With PBEsol+D3, we obtain for rhombohedral Cd3Hg2S3Se2 (space group R3m, no. 160) (-1% biaxial strain in the (0001) plane) a V/N of 25.0 A^3/atom.